DFT results

gallium nitride (GaN) (P63mc), substitutional Li on the Ga site at a pure-screw threading dislocation (b = c), screw dislocation, b = [0001], line parallel to b, lowest-energy core configuration found, 1 defect per 10.4 Å of dislocation length by r²SCAN (remark: this method missed its lab check in Si) -> defect–dislocation binding energy at midgap EF, q = +1 at the core and q = -2 in the bulk, positive for attraction 3.17 eV, defect–dislocation binding energy for q = +1, positive for attraction 5.78 eV, defect–dislocation binding energy for q = 0, positive for attraction 4.23 eV, defect–dislocation binding energy for q = -1, positive for attraction 2.47 eV, defect–dislocation binding energy for q = -2, positive for attraction 1.43 eV